According to transition-state theory on r2SCAN+rVV10, the reaction Mo(CO)6 → Mo(CO)5* + CO at a full inhibitor layer of benzotriazole (bound by benzotriazole + OH* → C6H4N3* + H2O; 2.1 per nm²) on amorphous SiO2 with 4.1 OH/nm² (1.45 nm² surface unit cell, gas-phase pressure of 10 Pa) (remark: not checked against measurements; one patch of a glass that a learned potential made; the slab has a lower form; with estimated vibrations) has a log10 of the rate constant of desorption of the gaseous product in s⁻¹ (250 °C) of 12.2 and a log10 of the reaction probability per collision (250 °C) of -11.5.